Simulation summary

compound, symmetry, case, functional, remark, result
ferroelectric LiTaO3, -, substitutional rhenium on the tantalum site, r²SCAN, -, distance between Re and its nearest neighbor O in the +2 charge state 1.81 Å; displacement of Re from the lattice site in charge state +2 0.05 Å; distance between Re and its nearest neighbor O in the 0 charge state 1.91 Å; displacement of Re from the lattice site in charge state 0 0.06 Å; distance between Re and its nearest neighbor O in the -1 charge state 2.00 Å; displacement of Re from the lattice site in charge state -1 0.08 Å
cubic SrTiO3, Pm-3m, Re on Ti's site, HSE, this charge state isn't settled, distance between Re and its nearest neighbor O in the +3 charge state 1.86 Å; displacement of Re from the lattice site in charge state +3 0.00 Å; distance between Re and its nearest neighbor O in the +2 charge state 1.84 Å; displacement of Re from the lattice site in charge state +2 0.00 Å; distance between Re and its nearest neighbor O in the +1 charge state 1.92 Å; displacement of Re from the lattice site in charge state +1 0.00 Å